Calculated properties

We ran r2SCAN on HSE06 geometries on Sn on Si's site next to a vacancy of Si in diamond cubic Si in Fd-3m (charge -1, spin 1/2, about C2h symmetry, nucleus: Si with 4 Si at 2.35 to 2.36 Å, 3.89 Å from the atom with the most spin, mean of 4 alike) (remark: sensitive to the k-mesh; the isotropic part lacks core polarization) and found that its ²⁹Si isotropic hyperfine coupling constant is -10.6 MHz and its axial spin-dipolar term b of the ²⁹Si A-tensor (A∥ = a_iso + 2b) is -2.37 MHz.
When an oxygen divacancy (V_O–V_O) in alpha-quartz SiO2 (charge -1, spin 1/2, about C2 symmetry, nucleus: Si with 3 O at 1.66 to 1.68 Å and 1 Si at 2.53 Å, 2.53 Å from the atom with the most spin, mean of 2 alike) is calculated with r2SCAN on HSE06 geometries (remark: the isotropic part lacks core polarization), the ²⁹Si isotropic hyperfine coupling constant is -512 MHz and the axial spin-dipolar term b of the ²⁹Si A-tensor (A∥ = a_iso + 2b) is -19.6 MHz.
We ran DD-PBE0 on HSE06 geometries on the Si vacancy (V_Si) in zinc-blende SiGe (an ordered alloy, charge -3, spin 1/2, about C2v symmetry, nucleus: Si with 4 Ge at 2.41 to 2.47 Å, 2.47 Å from the atom with the most spin, mean of 2 alike) (remark: the isotropic part lacks core polarization) and found that its ²⁹Si isotropic hyperfine coupling constant is -47.0 MHz and its axial spin-dipolar term b of the ²⁹Si A-tensor (A∥ = a_iso + 2b) is -6.56 MHz.
When a pair made of a H interstitial defect and the N vacancy (H_i–V_N) in Si2N2O in Cmc21, no. 36 (charge +1, spin 1/2, about C1 symmetry, nucleus: Si with 1 H at 1.55 Å, 1 O at 1.59 Å and 2 N at 1.69 to 1.71 Å, 3.52 Å from the atom with the most spin, mean of 2 alike) is calculated with DD-PBE0 on HSE06 geometries (remark: this charge is never the stable one; the isotropic part lacks core polarization), the ²⁹Si isotropic hyperfine coupling constant is -190 MHz and the axial spin-dipolar term b of the ²⁹Si A-tensor (A∥ = a_iso + 2b) is -18.6 MHz.
We ran PBEsol on HSE06 geometries on a pair made of the C vacancy and Ti incorporated on the Si sublattice (V_C–Ti_Si) in 4H-SiC (4H polytype, charge +1, spin 1/2, on the hexagonal site of C and the quasi-cubic site of Si, about Cs symmetry, nucleus: Si with 3 C at 1.85 to 1.88 Å, 3.0 Å from the atom with the most spin, mean of 2 alike) (remark: the isotropic part lacks core polarization) and found that its ²⁹Si isotropic hyperfine coupling constant is -24.4 MHz and its axial spin-dipolar term b of the ²⁹Si A-tensor (A∥ = a_iso + 2b) is -6.46 MHz.
We ran HSE on interstitial Ti in beta-Si3N4 in P63/m (charge 0, spin 1, about Ci symmetry, nucleus: Si with 4 N at 1.72 to 1.75 Å, 2.8 Å from the atom with the most spin, mean of 2 alike) (remark: this charge is never the stable one; the isotropic part lacks core polarization) and found that its ²⁹Si isotropic hyperfine coupling constant is -0.63 MHz and its axial spin-dipolar term b of the ²⁹Si A-tensor (A∥ = a_iso + 2b) is -1.18 MHz.
We ran r2SCAN on HSE06 geometries on the Si vacancy (V_Si) in zircon-type ZrSiO4 (charge -1, spin 1/2, about C1 symmetry, nucleus: Si with 4 O at 1.62 to 1.63 Å, 2.94 Å from the atom with the most spin) (remark: the state is in doubt; the isotropic part lacks core polarization) and found that its ²⁹Si isotropic hyperfine coupling constant is -0.14 MHz and its axial spin-dipolar term b of the ²⁹Si A-tensor (A∥ = a_iso + 2b) is -0.48 MHz.
When the Hf vacancy (V_Hf) in hafnon (HfSiO4) (charge +2, spin 1, about C2 symmetry, nucleus: Si with 4 O at 1.62 to 1.63 Å, 3.38 Å from the atom with the most spin) is calculated with PBEsol on HSE06 geometries (remark: the state is in doubt; the isotropic part lacks core polarization), the ²⁹Si isotropic hyperfine coupling constant is 2.26 MHz and the axial spin-dipolar term b of the ²⁹Si A-tensor (A∥ = a_iso + 2b) is -0.23 MHz.